DFT results

When Sr2ScSbO6 (R-3) is calculated with r²SCAN (remark: doubtful), the hole mass (harmonic mean over directions) is 2.179 m_e.
When CaSiO₂S (P4mm) is calculated with LAK (remark: doubtful), the hole mass (harmonic mean over directions) is 1.198 m_e.
We ran r²SCAN on Na₂YAuI₅Br (P1) and found that its hole mass (harmonic mean over directions) is 0.824 m_e.
When K₄AuI₂Cl (P2/m) is calculated with GGA-PBEsol (remark: doubtful), the hole mass (harmonic mean over directions) is 1.204 m_e.
We ran r²SCAN+D3(BJ) on LuZn₂SbSO₅ (P1) and found that its hole mass (harmonic mean over directions) is 1.161 m_e.
When MgZnSn₂P₃Sb (P1) is calculated with r²SCAN+SOC, the hole mass (harmonic mean over directions) is 0.176 m_e.
When Cu₂ZnI₄ (P-42m) is calculated with GFN1-xTB (tight binding), the hole mass (harmonic mean over directions) is 1.044 m_e, the shear modulus (Hill average) is 12.41 GPa, the Young's modulus (Hill average) is 31.89 GPa, the elastic constant C11 is 34.61 GPa and the elastic constant C12 is 18.91 GPa.
We ran mTASK on Li3TaTe4 (P-43m) and found that its hole mass (harmonic mean over directions) is 1.343 m_e.
When YInN₂ (I4₁/amd) is calculated with r²SCAN, the hole mass (harmonic mean over directions) is 0.634 m_e.
We ran r²SCAN on Zr₃PtS₃Se₅ (P3m1) and found that its hole mass (harmonic mean over directions) is 0.294 m_e.
When CsRbLi₂Zn₂S₄ (C2) is calculated with mBEEF, the hole mass (harmonic mean over directions) is 0.788 m_e and the energy of mixing from RbLiZnS2 and CsLiZnS2 in the C2/c structure is 3.186 meV/atom.
We ran r²SCAN on Ra₂YBiO₆ (C2/m) (remark: doubtful) and found that its hole mass (harmonic mean over directions) is 1.460 m_e, its shear modulus (Hill average) is 76.38 GPa, its Young's modulus (Hill average) is 190.4 GPa, its Poisson's ratio (Hill average) is 0.247 and its longitudinal speed of sound in a polycrystal is 5.146 km/s.
When YGaAl₂N₄ (P-42m) is calculated with AM05, the hole mass (harmonic mean over directions) is 1.626 m_e.
We ran PBEsol+D3 on BaAlGaSiSe6 (P1) (remark: doubtful) and found that its hole mass (harmonic mean over directions) is 0.967 m_e.
We ran GGA-PBEsol on MgCd₂HgTe₄ (Amm2) and found that its hole mass (harmonic mean over directions) is 0.173 m_e, its shear modulus (Hill average) is 13.36 GPa, its Young's modulus (Hill average) is 36.06 GPa, its Poisson's ratio (Hill average) is 0.350 and its longitudinal speed of sound in a polycrystal is 3.143 km/s.
We ran r²SCAN+D4 on BeZnCd₂S₄ (P-42m) and found that its hole mass (harmonic mean over directions) is 0.479 m_e and its highest zone-centre vibration of the computed cell is 472.3 cm⁻¹.